Computed values

HSE06 gives tetragonal CuS2Y (space group P-42_1m) a heat of formation of -1.59 eV per atom.

r2SCAN predicts that HfNi4Al3 (space group P4/mmm) has a D(E) averaged from about 0.2 eV below to about 0.2 eV above EF of 0.458 states/eV per atom.

PBEsol predicts that HfZr2N4 (space group Cm) has an aggregate shear-wave velocity VS of 3.990 km/s and a Debye temperature derived from elastic moduli of 558.0 K.

LDA gives tetragonal La2Sc (space group I4/mmm) (remark: doubtful) a mean Fermi velocity ⟨vF⟩ of 2.410 10⁵ m/s.

r²SCAN+rVV10 gives Ti4SnGeAs2Te4 (space group I-42m) (at 6 GPa) a volume of 19.2 A^3/atom.

PBEsol gives trigonal Al2BaHg2Mg (space group P-3m1) (in the unit cell of BaMgAu2Al2) a D(E) averaged from about 0.2 eV below to about 0.2 eV above EF of 0.418 states/eV per atom.

r2SCAN gives orthorhombic CoPtW (space group Imm2) (under uniaxial strain of +2% in the [010] direction, other dimensions fixed) an average nearest-neighbor distance ⟨dNN⟩ of 2.634 Å, a minimum distance from Pt to its nearest neighbors of 2.641 Å and a longest Pt–neighbour distance in the first coordination sphere of 2.737 Å.

r2SCAN gives orthorhombic AgCl4H2Rb (space group I222) a heat of formation of -1.01 eV per atom.

PBEsol predicts that tetragonal Sc2Se (space group P4/nmm) (remark: without LO-TO splitting) has a highest Γ-point phonon frequency of 244 1/cm.

r2SCAN gives hexagonal C2MgSbV4 (space group P-6m2) a heat of formation of -0.33 eV per atom.

PET-OMAD-S (machine-learned potential) gives In5B2Sb3As4 (space group R3m) a polycrystalline shear modulus in the Voigt-Reuss-Hill approximation of 19.85 GPa, a Young's modulus (Voigt–Reuss–Hill average) of 53.26 GPa, an elastic modulus C11 of 75.70 GPa, an elastic modulus C12 of 43.02 GPa, an elastic modulus C13 of 38.00 GPa and an elastic modulus C33 of 123.8 GPa.

HSE06 predicts that monoclinic Al2As3B4P3 (space group Cm) has a calculated bandgap energy of 0.66 eV.